Simulation summary

Compound & Space group & System & Functional & Remark & Surface energy [J/m²] \\
\hline
CaCu6In6 & Immm & (100) surface & r2SCAN & - & 0.9 \\
alpha-MoSi2 & I4/mmm & (101) surface & r2SCAN+rVV10 & - & 2.6 \\
GdPdZn & P-62m & (20-21) surface & r2SCAN & - & 1.2 \\
CaCu$_2$O$_2$ & I4$_1$/amd & (100) face & r2SCAN & - & 0.8 \\
Au$_2$Ge & Pbcn & (101) face & r2SCAN & perhaps lowered by a distortion & 0.5 \\
Rb$_2$TiO$_3$ & Cmcm & (111) face & r2SCAN+rVV10 & - & 0.6 \\
Ti6ZnSb & P-6m2 & (30-31) surface & r2SCAN & - & 1.6 \\
C$_6$ON$_4$ & P2$_1$/c & (001) face & r2SCAN+rVV10 & - & 0.1 \\
SrAg$_2$SnS$_4$ & I222 & (010) face & r2SCAN & - & 0.2 \\
MgScAlO$_4$ & R3m & (11-20) face & r2SCAN & - & 1.4 \\
LaSI & Pbca & (010) face & r2SCAN & - & 0.2 \\
Cs2Te3 & Cmc21 & (221) surface & r2SCAN & - & 0.2 \\
TaFePt$_2$ & I4/mmm & (213) face & r2SCAN & - & 2.5 \\
Zr6Cu7Zn16 & Fm-3m & (110) surface & PBEsol & - & 1.7 \\
NaV$_3$O$_7$ & C2 & (001) face & r2SCAN & - & 0.9 \\
LiBa$_{16}$Ag$_7$Sc$_8$O$_{32}$ & I4/mmm & (001) face & r2SCAN & may be polar & 1.1 \\
In$_2$ThSe$_3$ & P2$_1$/m & (100) face & r2SCAN+rVV10 & - & 0.2 \\
defect chalcopyrite CdIn$_2$Te$_4$ & - & (110) face & r2SCAN & - & 0.4 \\
Sc3ZrO & Cm & (42-1) surface & r2SCAN & - & 1.5 \\
Sr$_{16}$Ge$_{15}$SiO$_{48}$ & Fm-3m & (110) face & r2SCAN & may be polar & 1.6 \\
Cd$_5$ZnO$_6$ & P31m & (11-23) face & r2SCAN & - & 1.1 \\
α-Ti$_3$SiC$_2$ & - & (10-12) face & r2SCAN & - & 2.4 \\
Cr5(PO4)4 & P-1 & (101) surface & r2SCAN+U+rVV10 & may be polar & 1.0 \\
La$_2$InO$_2$ & I4/mmm & (103) face & PBEsol & - & 0.6 \\
Y$_4$As$_3$ & R-3m & (01-18) face & r2SCAN & - & 0.7 \\
Zn2GeO4 & R-3 & (10-10) surface & r2SCAN & - & 1.1 \\
TaCo$_2$B$_2$ & I4/mmm & (112) face, no spin & r2SCAN & - & 3.0 \\
K$_4$CaBr$_6$ & R-3c & (21-31) face & r2SCAN+rVV10 & - & 0.3 \\
NaBiTe$_2$ & R-3m & (10-14) face & r2SCAN+rVV10 & - & 0.3 \\
Hf$_2$GaC & P6$_3$/mmc & (10-10) face & r2SCAN & - & 2.0 \\
In$_3$AlN$_4$ & Cm & (111) face & r2SCAN & may be polar & 1.7 \\
MgTa$_2$N$_3$ & P6$_3$/mcm & (21-30) face & LDA & - & 2.9 \\